First-principles data

HSE06 on r2SCAN geometries gives a Ga atom (bonded to 5 O; to 4 O without the defect; 2.34 Å from the defect) at interstitial H (charge +1; as a hydroxyl; nearest metals Ga at 2.3 Å, Ga at 2.4 Å, In at 2.6 Å, Ga at 3.0 Å and Ga at 3.0 Å) in InGaZnO₄ (amorphous, quench rate = 3 K/ps) (remark: such values missed their lab check; a learned potential made the glass) a ⁷¹Ga quadrupole coupling constant (C_Q) of 21.9 MHz.